Calculated properties

formula  space group  method  maximum spin magnetic moment on a single atom [μB]
La2TiInO6  R-3  WC+U  0.639